Computed values

Cd₃ZnLi₄As₄ in P-43m, external pressure of 4 GPa by PBE+D3 -> volume 18 Å³ per atom
C11b CuHf₂, ε_[001] = -1.2%, uniaxial by DFT-PBEsol -> density of states within about 0.2 eV of the Fermi level 0.505 states/eV per atom, mean Fermi velocity 4.074 10⁵ m/s, energy relative to the unstrained cell 0.963 meV/atom, uniaxial stress, positive in tension -1.230 GPa